Computed values

## inverse spinel magnesium orthotitanate [Imma]
r²SCAN results
calculated density: 3.557 g/cm^3
⟨d<sub>NN</sub>⟩: 1.969 Å
length of lattice vector a: 5.932 Å
b-axis length: 5.970 Å
c-axis lattice parameter: 8.461 Å
average distance from the Ti site to its 6 nearest neighbors: 1.976 Å
expt.: Mg2TiO4 (spinel, Fd-3m): density 3.53 g/cm³ (X-ray density)

## beta-cristobalite silica [I-42d], sheared by +3.6% between the [110] and [001] axes
MS2 results
calculated band gap: 6.19 eV
expt.: unstrained SiO2 (amorphous): band gap 8.9 eV (approximate)

## CaAu<sub>5</sub> [F-43m]
HSE results
average volume per atom: 19.9 Å^3/atom

## Fe<sub>2</sub>Co<sub>3</sub> [I4/mmm]
PBEsol+DMFT results
highest long-lived on-site d-electron moment in the paramagnetic (PM) phase: 2.236 μ_B
largest instantaneous d-shell magnetic moment: 2.574 μ_B

## Ba<sub>6</sub>SrCa<sub>2</sub>Zn<sub>3</sub> [Cmm2], (001)-plane biaxial strain: +3%, cell clamped out of plane
r²SCAN+rVV10 results
density of electronic states g(E) within roughly 0.4 eV on either side of the Fermi level: 1.141 states/eV per atom
total energy per atom referenced to zero strain: 8.586 meV atom⁻¹
⟨σ<sub>∥</sub>⟩ (tension positive): 1.004 GPa

## Cu<sub>2</sub>InO<sub>4</sub> [I4<sub>1</sub>/a]
SevenNet-0 (machine-learned potential) results
C<sub>44</sub>: 37.12 GPa
Hill-averaged Poisson ratio: 0.350
speed of sound (longitudinal, polycrystalline): 5.451 km s⁻¹
speed of sound (shear waves, polycrystal): 2.616 km s⁻¹
Debye temperature from elastic constants: 397.2 K

## Li3Ta2BiO9 [P-3m1]
optB88-vdW results
calculated min. direct gap: 2.322 eV

## Sc3FeO [Pm-3m], -1% biaxial strain in the (111) plane
AM05 results
magnetic moment per atom: 0.24 μ_B/atom